Calculations on C2SiTi (R3m) with MACE-MPA-0 (machine-learned potential) (remark: without LO-TO splitting) yield a top optical phonon of 615 cm⁻¹.